{"formula": "AlCl3 on the clean SrO-terminated tetragonal SrTiO3(001) surface", "case": "associative (non-dissociative) adsorption at 0.83 nm⁻²", "xc": "r2SCAN+rVV10", "remark": "not checked against measurements; the real surface's reconstruction is left out", "adsorption energy referenced to half a gas-phase Al2Cl6 molecule [eV]": -3.78}
{"formula": "cubic yttrium sesquioxide", "sg": "Ia-3", "case": "vacant yttrium site, charge -2, spin 1/2, on the Y site with 6 O at a mean 2.28 Å, about C1 symmetry, nucleus: Y with 6 O at 2.20 to 2.37 Å, 2.29 Å from the atom with the most spin", "xc": "PBEsol on HSE06 geometries", "remark": "this charge is never the stable one", "Voronoi spin population of the atom [electrons]": -0.010}
{"formula": "F-terminated m-HfO2(-111) (18.3 F nm⁻²)", "case": "reaction Hf(CH3)* + 3 F* → Hf vacancy + HfF3(CH3)(g) at a top Hf atom (originally bonded to already come out onto the surface, 6.3 Å from its site, and has 6 F), 1.31 nm² supercell with the surface rebuilt", "xc": "RPBE//r2SCAN+rVV10", "remark": "not checked against measurements; the surface has many rebuilt forms, and lower ones may exist; the surface is metastable, as it has a lower form", "etch product desorption energy [eV]": 0.92}
{"formula": "indium gallium zinc oxide (InGaZnO4)", "sg": "P2/m", "case": "tin-for-indium substitution paired with a zinc-on-gallium antisite, Ga and Zn arranged in rows, 0 charge state, 6-fold oxygen-coordinated In site, bond lengths 2.17 to 2.23 Å", "xc": "r2SCAN", "atoms-in-molecules (AIM) charge of one gallium atom 3.8 Å from the defect's center [e]": 1.92, "atoms-in-molecules (AIM) charge of one oxygen atom 3.8 Å from the defect's center [e]": -1.30, "atoms-in-molecules (AIM) charge of one oxygen atom 4.0 Å from the defect's center [e]": -1.30, "atoms-in-molecules (AIM) charge of one gallium atom 4.1 Å from the defect's center [e]": 1.93, "Zn Bader charge (mean of 2 atoms, 4.8 Å from defect centre) [e]": 1.34}
{"formula": "[1-100] symmetric tilt grain boundary with (11-21) boundary plane in hcp Ru", "xc": "PBEsol", "remark": "not checked against measurements", "work of separation (W_sep) [J/m²]": 6.58}
{"formula": "a-SiO2 slab with 4.1 surface OH per nm²", "case": "reaction Ru(PhEt)(Et-chd) → Ru(PhEt)* + Et-chd (Ru(PhEt)(Et-chd) = (1-ethyl-1,4-cyclohexadiene)(ethylbenzene)ruthenium) at a full inhibitor layer of bis(dimethylamino)dimethylsilane (bound by SiMe2(NMe2)2 + H* → SiC4H12N* + C2H7N; 2.1 per nm²), in-plane cell area 1.45 nm²", "xc": "optB88-vdW//r2SCAN+rVV10", "remark": "not checked against measurements; from a constrained structure, not a true saddle; one patch of a glass that a learned potential made; the slab has a lower form; the true top may be higher", "transition-state energy relative to the separated reactants [eV]": 1.81, "barrier height measured from the adsorbed state [eV]": 3.02, "increase in TS energy caused by the inhibitor, relative to the uninhibited surface, each at its best site [eV]": 1.83}
{"formula": "ZnO", "sg": "P63mc", "case": "slip by 1/3[-12-10] on (10-10), between atomic planes 1.87 Å apart, with 2×10²⁰ free electrons per cm³", "xc": "r2SCAN", "remark": "not checked against measurements", "unstable stacking fault energy γ_usf with relaxation only normal to the slip plane [mJ/m²]": 1143, "position of the unstable stacking fault as a fraction of the slip vector (normal relaxation only)": 0.5, "τ_max (relaxed only along the normal) [GPa]": 11.97}
{"formula": "near-interfacial C_i defect in the SiO2-on-4H-SiC(1-100) structure", "case": "0.1 Å into the amorphous SiO2 from interface 1, bonded to 1 C + 1 O + 1 Si at charge +2, bonded to 1 C + 3 Si at charge -2", "xc": "HSE06", "remark": "one site in one model; includes a wider rearrangement of the stack; this method missed its lab check", "thermodynamic charge-state transition energy (0/-1) measured from the valence band top of amorphous SiO2 [eV]": 5.04, "conduction band minimum of amorphous SiO2 minus the (0/-1) charge transition level [eV]": 2.44}
{"formula": "a-Al2O3 slab with 7.2 surface OH per nm²", "case": "reaction O-[C4H12NSi]* + Mo(NMe2)4 → O-Mo(NMe2)3* + [C4H12NSi]NMe2 (Mo(NMe2)4 = tetrakis(dimethylamido)molybdenum) at a full inhibitor layer of bis(dimethylamino)dimethylsilane (bound by SiMe2(NMe2)2 + H* → SiC4H12N* + C2H7N; 1.8 per nm²), in-plane cell area 1.11 nm², pressure of the gas 10 Pa", "xc": "transition-state theory on rev-vdW-DF2//r2SCAN+rVV10", "remark": "not checked against measurements; an unconfirmed saddle; its electronic state is in doubt; one patch of a glass that a learned potential made; the slab has a lower form; with estimated vibrations", "log10 of the net turnover frequency in s⁻¹ at 150 °C, neglecting competing reactions": -32.2, "log10 of the net turnover frequency in s⁻¹ at 250 °C, neglecting competing reactions": -27.1, "log10 of the net turnover frequency in s⁻¹ at 350 °C, neglecting competing reactions": -23.6}
{"formula": "aqueous conversion of [Al(C2H3O2)2(H2O)4]⁺ (octahedral, singlet, ligand bound by 2 carboxyl O) to [Al(C2H3O2)2(H2O)3]⁺ (octahedral, singlet, ligand bound by 3 carboxyl O)", "case": "balanced by liquid water; ligand, in any protonation state: acetate", "xc": "PBE0-D3(BJ)/SMD//B3LYP-D4 with no outer waters", "remark": "not checked against measurements", "standard Gibbs energy difference (products − reactants) at 25 °C [kJ mol⁻¹]": 10.0}
{"formula": "gas-phase reaction InMe2(OMe) → InHMe2 + HCHO", "xc": "r2SCAN-D4//PBE0-D3(BJ)", "remark": "not checked against measurements; the saddle lies below the separated products", "single-step enthalpy barrier at 298 K [kJ mol⁻¹]": 114.2}
{"formula": "the gas-phase ion-pair formation e⁻ + H3PO3 → PO(OH)2⁺ + H⁻ + e⁻", "case": "parent molecule: phosphonic acid", "xc": "r2SCAN-D4//ωB97X-D3(BJ)", "remark": "not checked against measurements", "thermochemical threshold E_th(0 K) [eV]": 11.20}